Computed values

* bare a-InGaZnO4, Cl atom (bonded to In, and to In of the surface) of intact adsorbed InCl3, areal coverage of 0.86 per square nanometer: PBEsol ΔSCF on r²SCAN+rVV10 geometries (remark: not checked against measurements; one small patch, and a learned potential made the glass) Cl 2p3/2 binding energy shift relative to Cl bonded to In in gas-phase InCl3 -1.39 eV
* amorphous SiO2 bearing 4.1 OH groups per square nanometer, W atom (in F3W; bonded to 3 F, and to 3 O of the surface) of the adsorbed product of the step O-H* + (O)2WF4* → (O)3WF3* + HF (earlier: WF6 binds at O-H and loses F as HF, then the grafted group loses F as HF to another O-H), areal coverage of 0.69 per square nanometer: HSE06 ΔSCF on r²SCAN+rVV10 geometries (remark: its lab check passed, but had no case like this; one small patch, and a learned potential made the glass; the surface is metastable, as it has a lower form; its calibration, in a metal, may not carry over; the product may have lower forms; less sure, as electrons probably drifted into a level that the hole pulls down; functionals disagree widely; less sure for a transition metal in a compound) E_B(W 4f7/2) (adsorbate-free surface E_vac = 0, calibrated to one experimental line) 44.01 eV